When the (0001) facet of AgAl₂F₁₂LiNa₄ (space group R3) is calculated with r2SCAN (remark: perhaps lowered by a distortion), the specific surface energy is 0.53 J m-2.

We ran PBEsol on the (221) surface of Ra8Hg4Sn3Bi (space group Pm-3m) and found that its specific surface energy is 0.45 J m-2.

When the (001) facet of NiPd₂Ti (space group Cmcm) (no spin) is calculated with r2SCAN, the specific surface energy is 1.88 J m-2.

We ran r2SCAN+rVV10 on the (101) facet of AlCsSb₄ (space group Pnma) and found that its specific surface energy is 0.53 J m-2.

We ran r2SCAN on the (201) facet of C₈GeSi₇ (space group P4̄m2) (remark: may be polar) and found that its specific surface energy is 3.57 J m-2.

We ran r2SCAN on the (111) surface of CaAu5 (space group F-43m) and found that its specific surface energy is 0.85 J m-2.

When the (001) facet of Al₄Ge₆La₄O₁₃Si₁₂ (space group Immm) is calculated with r2SCAN, the specific surface energy is 2.42 J m-2.

We ran r2SCAN+rVV10 on the (100) surface of Tl2SeS (space group Fmmm) (remark: may be polar) and found that its specific surface energy is 0.62 J m-2.

When the (321) surface of Ru3Sn4Sb3 (space group Im-3m) is calculated with r2SCAN, the specific surface energy is 1.07 J m-2.

We ran r2SCAN+U on the (100) facet of Ni₆O₈Si (space group Fm3̄m) and found that its specific surface energy is 1.10 J m-2.

When the (101̄1) facet of I₇La₃Te (space group P3m1) is calculated with r2SCAN+rVV10 (remark: may be polar), the specific surface energy is 0.30 J m-2.

When the (100) surface of PtGaSnIrS2 (space group P21) is calculated with r2SCAN, the specific surface energy is 0.65 J m-2.

When the (101̄0) facet of Cu₃Ge₂Sb (space group P6₃/mmc) is calculated with r2SCAN (remark: perhaps lowered by a distortion), the specific surface energy is 0.67 J m-2.

We ran r2SCAN on the (100) surface of GeSi3C4 (space group P-4m2) and found that its specific surface energy is 3.06 J m-2.

When the (106) facet of In₁₆O₁₇ (space group Amm2) is calculated with r2SCAN, the specific surface energy is 0.67 J m-2.

We ran r2SCAN+rVV10 on the (0001) facet of I₂La₄Te₃ (space group P3̄m1) and found that its specific surface energy is 0.11 J m-2.

We ran r2SCAN+rVV10 on the (11-22) surface of ScMgAl2 (space group P3m1) and found that its specific surface energy is 1.27 J m-2.

We ran r2SCAN on the (110) facet of Ga₄GeNb₄O₄₈Sb₄Sc₄Ti₇ (space group Cm) and found that its specific surface energy is 1.13 J m-2.

When the (101) facet of Ga₈Ge₁₅Sr₄ (space group I4̄2m) is calculated with r2SCAN+rVV10 (remark: may be polar), the specific surface energy is 1.05 J m-2.

We ran r2SCAN on the (10-11) surface of Ca3Pb2Si3O11 (space group P3) (remark: may be polar) and found that its specific surface energy is 0.93 J m-2.

When the (311) facet of spinel zinc indate is calculated with r2SCAN (remark: may be polar), the specific surface energy is 1.34 J m-2.

We ran r2SCAN+U on the (110) facet of F₆MgMnNi (space group P4̄2₁m) and found that its specific surface energy is 0.67 J m-2.

When the (101̄1) facet of PbSr₂ (space group P6₃/mmc) is calculated with r2SCAN, the specific surface energy is 0.60 J m-2.

We ran r2SCAN+rVV10 on the (0001) surface of LiBiSe2 (space group R-3m) and found that its specific surface energy is 0.41 J m-2.

When the (301) facet of Rb₂SiTe₄Zn (space group I4̄2m) is calculated with r2SCAN, the specific surface energy is 0.26 J m-2.

When the (0001) facet of BaCu (space group P6₃/mmc) is calculated with r2SCAN+rVV10, the specific surface energy is 0.32 J m-2.

We ran r2SCAN on the (10-11) surface of Ni3Be2Si2 (space group R-3m) (no spin) and found that its specific surface energy is 1.95 J m-2.

We ran r2SCAN on the (0001) surface of BaCaAg4 (space group P6/mmm) and found that its specific surface energy is 0.70 J m-2.

We ran r2SCAN on the (112̄0) facet of BGe₃Hf₅ (space group P6₃/mcm) and found that its specific surface energy is 1.95 J m-2.

When the (010) facet of CaTe₂ (space group Pnnm) is calculated with r2SCAN, the specific surface energy is 0.34 J m-2.

When the (100) facet of Cs₆MnO₆Tl (space group P2₁/m) is calculated with r2SCAN, the specific surface energy is 0.19 J m-2.

When the (0001) facet of IrPt₂Se₄ (space group R3̄m) is calculated with r2SCAN+rVV10, the specific surface energy is 0.38 J m-2.